## orthorhombic erbium manganite, (001) face, thickness t = 5.2 Å
TASK results
maximum local spin moment: 3.746 Bohr magnetons